Simulation summary

At the RPBE at r2SCAN's lattice level, Au on Si's site next to interstitial H in diamond cubic Si (Fd-3m) (charge -2, C3v symmetry, local vibrational mode: the only one, mainly a stretch of Au-H) shows a harmonic mode frequency ω (64-site supercell, Brillouin zone sampled at one point) of 1795 cm^-1.